MnCr2GeS6 (R3), R3 chemical order, 100% hetero-pairs
functional: HSE06 hybrid DFT
calculated VBM–CBM gap: 1.07 eV

CoAuSn6 (R-3)
functional: GGA-PBEsol
bulk modulus B0: 70 GPa

As2S2Se (R3m), with the lattice vectors of Sb2S2Se
functional: rev-vdW-DF2
mean nearest-neighbour (NN) spacing: 2.680 Å
mean distance between the arsenic site and the 6 closest atoms: 2.725 Å

RbBrI6 (R-3m)
functional: r2SCAN meta-GGA
me*: 0.24 m_e

Ru2Sb3 (R-3c)
functional: MACE-MPA-0 (machine-learned potential)
mean atomic volume: 21.9 A^3/atom

HfCoAl5 (P4/mmm)
functional: GGA-PBEsol
E_form: -0.45 eV/atom

Co2RuSi2 (R3m)
functional: GGA-PBEsol
spin polarization ratio near the Fermi energy: -27.24 %
largest single-site spin moment (m_max): 0.543 Bohr magnetons

copper(II) sulfide (P63mc)
functional: rSCAN
remark: doubtful: it includes the strain energy of another functional's geometry
energy relative to the C2/m phase: -65.60 meV atom⁻¹